Computed values

HSE06-D3(BJ)//r2SCAN+rVV10 predicts that the reaction [C4H9S]* + HfCl4 → Cl* + [C4H9S]HfCl3 at a full inhibitor layer of butanethiol (bound by BuSH + OH* → C4H9S* + H2O; 3.8 per nm²), less one molecule per cell, on monoclinic HfO2(-111) hydroxylated to 2.3 OH/nm² at terminal sites and 2.3 OH/nm² at bridging sites (slab cell with a surface area of 1.31 nm²) (remark: not checked against measurements) has an energy of the separated products relative to the separated reactants of 0.68 eV.